DFT results

[DD-r2SCANH with spin-orbit coupling] alpha-LiGaO2 (space group R-3m): calculated band gap Eg = 7.6 eV; vs experimental value: LiGaO2 (Pna21): band gap 5.2 eV
[HSE06] MgZnSiO4 (space group Pnma): calculated band gap Eg = 5.2 eV
[HSE06 with spin-orbit coupling] K2BiSbTe4 (space group R-3m): calculated band gap Eg = 0.7 eV
[B3LYP] Ca27PdC26Se9 (space group P3m1): calculated band gap Eg = 1.8 eV
[r²SCAN] Li3VS4 (space group I-42m): calculated band gap Eg = 1.9 eV
[r2SCAN+U] LiCuO2 (space group P21/c): calculated band gap Eg = 0.9 eV
[HSE06] CaScHfN3 (space group P3112): calculated band gap Eg = 1.4 eV
[r²SCAN] Y2Pt5Ga4 (space group P-3m1): calculated band gap Eg = 0.0 eV
[HSE06] SiS2 (silicon(IV) sulfide) (space group I-42d): calculated band gap Eg = 4.8 eV
[HSE06+D3] Sr19In2Sn19O40 (space group C2): calculated band gap Eg = 1.0 eV
[DD-r2SCANH with spin-orbit coupling] BaSr2Nb6F20 (space group Cc): calculated band gap Eg = 3.6 eV
[G0W0 with spin-orbit coupling] Cd3Sn2TeI6Br2 (space group P-3m1): calculated band gap Eg = 1.2 eV
[TASK] Be2InSi2N5 (space group C2): calculated band gap Eg = 4.6 eV
[HSE06] Mg2Sc2O5 (space group Cmcm): calculated band gap Eg = 5.2 eV
[r2SCAN+U] GdMg3Mo6O15N (space group P3m1): calculated band gap Eg = 1.1 eV
[HSE06+D3] MoAs2Se (space group P-1): calculated band gap Eg = 0.0 eV